formula, space group, theory, net magnetization [μB per atom]
Cs4FeO2I2, Immm, r2SCAN+rVV10, 0.0
InVCl3, Imma, r2SCAN+U+rVV10, 0.0
GaTeBr, Pnnm, r2SCAN+rVV10, 0.0
Cu5Fe3Cr2S10, P1, r²SCAN, 0.0
bismuth copper oxytelluride, P4/nmm, r²SCAN, 0.0
Hg5Te3, P3m1, r²SCAN, 0.0
Li2MgSnS4, I-4, r²SCAN, 0.0
GdTeI6, P1, r²SCAN, 0.0